Computed values

Formula, Symmetry, System, Theory, Shear modulus G [GPa], Young's modulus E [GPa]
VCr, Cmmm, -, r2SCAN, 53, 137
Li4CaEuPb2, "P4/mmm, tetragonal", -, r²SCAN+rVV10, 27.6, 65
VPt3, "P63/mmc, hexagonal", without spin polarization, PBE, 76, 207
Tl2La2Ti3O10, "C2/m, monoclinic", -, r2SCAN, 28, 73
ZrCo3B2, "P6/mmm, hexagonal", -, PBE, 135, 343
Tl4SnTe3, "R-3m, rhombohedral", -, r²SCAN+rVV10, 16, 40
Hf2Ga3, "Fdd2, orthorhombic", -, PBE, 64, 163
YPt2Sn, P63/mmc, -, r2SCAN, 54, 144
BaHfCl6, R-3, -, r²SCAN+rVV10, 7, 19
PaON, "Pnma, orthorhombic", without spin polarization, r²SCAN+rVV10, 91.8, 240
BiCdO2Cl, "P21/m, monoclinic", -, r2SCAN, 20, 52
BaAlBO4, "R3c, rhombohedral", -, r2SCAN, 60.7, 153
Ni3Al2, R-3m, -, r2SCAN, 62.4, 168
GdNb2Mo3H4, "P4/mmm, tetragonal", -, r2SCAN, 72, 190
CrNiAs, "P-62m, hexagonal", -, r2SCAN, 68, 175
FeB-type hafnium monoboride, "Pnma, orthorhombic", -, PBE, 161.8, 380